DFT-r2SCAN predicts that F on O's site in amorphous In-Ga-Zn oxide (In:Ga:Zn = 3:2:1) (charge -1, as a fluoride ion, with two electrons trapped near it, with F bonded to In at 2.19 Å, Ga at 2.19 Å, In at 2.26 Å) (remark: a learned potential made the glass; in a larger cell the conduction band may take its electrons) has a highest harmonic wavenumber of the defect with the host atoms frozen of 332 cm-1 and a Bader charge q_Bader of that F of -0.82 e.
DFT-r2SCAN gives Cl on O's site in amorphous In-Ga-Zn oxide (In:Ga:Zn = 1:3:2) (charge +1, as a chloride ion, with Cl bonded to Ga at 2.27 Å, In at 2.55 Å, In at 2.67 Å) (remark: a learned potential made the glass) a highest harmonic wavenumber of the defect with the host atoms frozen of 305 cm-1 and a Bader charge q_Bader of that Cl of -0.62 e.
DFT-r2SCAN gives amorphous gallium zinc oxide (2:1 Ga:Zn) with one O replaced by F (net charge +1, twofold-coordinated fluoride, F–Ga distances 1.94 and 2.20 Å) (remark: a learned potential made the glass) a highest harmonic wavenumber of the defect with the host atoms frozen of 383 cm-1 and a Bader charge q_Bader of that F of -0.81 e.
DFT-r2SCAN predicts that amorphous indium gallium oxide (1:5 In:Ga) with one O replaced by Cl (charge -1, as a chloride ion, with two electrons trapped near it, with Cl bonded to Ga at 2.32 Å, Ga at 2.32 Å) (remark: a learned potential made the glass; in a larger cell the conduction band may take its electrons) has a highest harmonic wavenumber of the defect with the host atoms frozen of 324 cm-1 and a Bader charge q_Bader of that Cl of -0.63 e.